Simulation summary

Within MS2, As5 P3 [P1, triclinic] (P1 site ordering, fraction of unlike pairs = 75%) (remark: doubtful: it includes the strain energy of another functional's geometry) is found to have a ΔH<sub>f</sub> of 0.05 eV per atom.

Ge1 Pb3 S2 Se2 [Cmmm, orthorhombic] was studied in DFT (r2SCAN), where its ΔH<sub>f</sub> equals -0.51 eV per atom.

Within hybrid DFT (HSE06), ZrTaSnSe6 [Cm] (remark: doubtful: it includes the strain energy of another functional's geometry) is found to have a ΔH<sub>f</sub> of -0.91 eV per atom.

Within PBEsol+D3, Al3 Ga3 In2 P8 [P3m1, trigonal] (remark: doubtful: it includes the strain energy of another functional's geometry) is found to have a ΔH<sub>f</sub> of -0.38 eV per atom.

C3 Nb2 V2 [C2/m, monoclinic] was studied in DFT (PBEsol), where its ΔH<sub>f</sub> equals -0.60 eV per atom.

Mg2In2O3Te2 [P-3m1] was studied in DFT (r2SCAN) (remark: doubtful: it includes the strain energy of another functional's geometry), where its ΔH<sub>f</sub> equals -1.42 eV per atom.

A15 Cr<sub>3</sub>Pt [Pm-3n, cubic] was studied in DFT (LDA), where its ΔH<sub>f</sub> equals -0.02 eV per atom.

Bi1 Ga1 Se2 Te1 [P3m1, trigonal] was studied in DFT (r2SCAN) (remark: doubtful: it includes the strain energy of another functional's geometry), where its ΔH<sub>f</sub> equals -0.35 eV per atom.

B6 Ti5 [Cmmm, orthorhombic] was studied in DFT (r2SCAN), where its ΔH<sub>f</sub> equals -0.95 eV per atom.

Within rSCAN, Ga1 Mn2 N1 Pd1 [P4/mmm, tetragonal] (remark: not the ground state; doubtful: it relaxed to a cell whose proportions differ from the given one's by over 8%) is found to have a ΔH<sub>f</sub> of -0.30 eV per atom.

Within OFR2, Ba2PbSe4 [I4/mmm] (remark: doubtful: it includes the strain energy of another functional's geometry) is found to have a ΔH<sub>f</sub> of -1.20 eV per atom.

Ru6 Si5 W1 [Cmmm, orthorhombic] was studied in r2SCAN+SOC, where its ΔH<sub>f</sub> equals -0.41 eV per atom.

Within AM05, Ca1 I3 In1 [R3m, rhombohedral] is found to have a ΔH<sub>f</sub> of -1.15 eV per atom.

Within hybrid DFT (HSE06), La1 P2 Pt2 Sr1 [P-3m1, trigonal] (remark: doubtful: it includes the strain energy of another functional's geometry) is found to have a ΔH<sub>f</sub> of -1.42 eV per atom.

Within r2SCAN-L, Cu4 In1 Li1 [F-43m, cubic] (remark: doubtful: it includes the strain energy of another functional's geometry) is found to have a ΔH<sub>f</sub> of -0.09 eV per atom.

CrRu3Al2 [Cmmm] was studied in DFT (LDA) (remark: doubtful), where its ΔH<sub>f</sub> equals -0.39 eV per atom.

Within DFT (r2SCAN), Cu7 Rh1 [Fm-3m, cubic] is found to have a ΔH<sub>f</sub> of 0.00 eV per atom.

Within BLYP, In1 Lu4 Pd5 [P4/mmm, tetragonal] (remark: doubtful: it includes the strain energy of another functional's geometry) is found to have a ΔH<sub>f</sub> of -0.86 eV per atom.

In experiments on CoSi2 (Fm-3m), the formation enthalpy is -24.6 kcal/mol, or -0.356 eV/atom (298 K). Within PET-OMat-S (machine-learned potential), CoSi<sub>2</sub> (cobalt disilicide) [I4/mcm, tetragonal] is found to have a ΔH<sub>f</sub> of -0.34 eV per atom.

Within revTPSS, Hf2MoIn [P4/mmm] is found to have a ΔH<sub>f</sub> of -0.26 eV per atom.

Within DFT (r2SCAN), K2MgCl2I2 [I4/mmm] is found to have a ΔH<sub>f</sub> of -1.95 eV per atom.

Within SevenNet-l3i5+D3(BJ) (machine-learned potential), C<sub>16</sub>H<sub>22</sub>Br<sub>6</sub>F<sub>2</sub>P<sub>2</sub>Sn [P-1, triclinic] is found to have a ΔH<sub>f</sub> of -0.32 eV per atom.

Hf2 Sn1 [I4/mcm, tetragonal] was studied in hybrid DFT (HSE06), where its ΔH<sub>f</sub> equals -0.37 eV per atom.

Within WC, Co1 Mn5 [Amm2, orthorhombic] (remark: doubtful: it includes the strain energy of another functional's geometry) is found to have a ΔH<sub>f</sub> of -0.04 eV per atom.